According to one-shot HSE06 on r2SCAN+rVV10 orbitals and geometries, a slab model of the orthorhombic Pca21 HfO2 (001) surface (free-standing, 6 cation layers) (polarization axis c, 1×2 in-plane supercell with 2 OH⁻ bound to the positively poled face and 2 H⁺ to the negatively poled face, 1 Ce replacing Hf per 52 Å² in the latter's outermost cation layer) (remark: not checked against measurements) has a solution energy (taking up fluorite CeO2 and giving off monoclinic HfO2) of -0.480 eV per Ce.